When the reaction CHCHCHCH* + O* → CHCHCHC* + OH* on the Mo(110) surface is calculated with rev-vdW-DF2 (remark: not checked against measurements), the surface reaction energy ΔE, each adsorbate in its own cell is 0.76 eV.
When the reaction cyclo[CH(O)CH2CHCHCHCH]* → cyclo[CH(O)CHCHCHCHCH]* + H* on Rh(111) is calculated with rev-vdW-DF2 (remark: not checked against measurements), the surface reaction energy ΔE, each adsorbate in its own cell is -0.52 eV.
We ran r2SCAN+rVV10 on the reaction O-InMe2* + O → O-InMe(CH2)* + OH (hydrogen abstraction by a radical; following O-H* + InMe3 → O-InMe2* + CH4; the grafted In is bonded to one O and one OH of the surface) on hydroxylated α-cristobalite SiO₂(101) (single silanols, 4.9 OH/nm²) (simulation box cross-sectional area: 1.63 nm2) (remark: not checked against measurements) and found that its net energy change from isolated reactants to isolated products is -0.17 eV, its ΔE (separated reactants → adsorbed products, before desorption) is -0.51 eV and its desorption energy of the gaseous byproduct is 0.33 eV.
When the dissociation of adsorbed CHCHCHCCCHO into adsorbed CCHCHCCCHO and H on Ir(211) is calculated with optB88-vdW//rev-vdW-DF2 (remark: not checked against measurements), the surface reaction energy ΔE, each adsorbate in its own cell is -0.18 eV.
When SiBrI₃* → SiI₃* + Br* on the Si-terminated Mo₃Si(110) surface is calculated with rev-vdW-DF2 (remark: not checked against measurements), the surface reaction energy ΔE, each adsorbate in its own cell is -0.38 eV.
When the reaction of adsorbed cyclo[CH(O)CH₂CH₂CHCHCH] with adsorbed O to adsorbed cyclo[CH(O)CH₂CHCHCHCH] and OH on Ru(101̄5) is calculated with rev-vdW-DF2 (remark: not checked against measurements), the surface reaction energy ΔE, each adsorbate in its own cell is -0.09 eV.
We ran r2SCAN+rVV10//rev-vdW-DF2 on the reaction cyclo[CH2CH2CH2CH2CH2]* → cyclo[CH2CH2CH2CH2CH]* + H* on Ru/Si-terminated CsCl-type RuSi(110) (remark: not checked against measurements) and found that its surface reaction energy ΔE, each adsorbate in its own cell is 0.65 eV.
When CH₂N(ads) → HCN(ads) + H(ads) on TiN(100) with mixed N/Ti termination is calculated with RPBE//rev-vdW-DF2 (remark: not checked against measurements), the surface reaction energy ΔE, each adsorbate in its own cell is 1.15 eV.
We ran RPBE//rev-vdW-DF2 on the dissociation of adsorbed CH₂NH into adsorbed CH₂N and H on Cu(111) (remark: not checked against measurements) and found that its surface reaction energy ΔE, each adsorbate in its own cell is 0.43 eV.
When CH₃NHCH* → CH₃NHC* + H* on the Si-terminated CoSi₂(111) surface is calculated with RPBE//rev-vdW-DF2 (remark: not checked against measurements), the surface reaction energy ΔE, each adsorbate in its own cell is -0.05 eV.
When the reaction N-H* + Ru(EtCp)2 → N-Ru(EtCp)* + EtCpH (Ru(EtCp)2 = bis(ethylcyclopentadienyl)ruthenium) at a full inhibitor layer of acetic acid (bound by AcOH + NH2* → C2H3O2* + NH3; 4.3 per nm²), less one molecule per cell, on amorphous Si3N4 with 4.3 NH2 and 4.3 NH per nm² (1.16 nm² cell) is calculated with ωB97M-V//r2SCAN+rVV10 (remark: not checked against measurements; its edge-sharing tetrahedra may be unusually reactive; one patch of a glass that a learned potential made; the slab has a lower form), the E(adsorbed products) − E(separated reactants) is 1.36 eV.
When COOH* → CO* + OH* on Al-terminated θ-CuAl₂(001) is calculated with RPBE//rev-vdW-DF2 (remark: not checked against measurements), the surface reaction energy ΔE, each adsorbate in its own cell is -0.39 eV.